Computed values

bare Cu(111) surface, band of the bend of CH bonded to two C (mixed with the C-C stretch of CH bonded to two C; the highest in wavenumber of 8 such; 2 modes per cell) at the reacting site after the step aniline → NHPh* + H* (aniline dissociates at a bond to H), 0.9 nm² cell by r2SCAN+rVV10 (remark: such values missed their lab check in r2SCAN+rVV10; the product may have lower forms) -> lowest harmonic frequency in the band 1454 cm⁻¹, ν̃_harm of the band's highest-wavenumber component 1486 cm⁻¹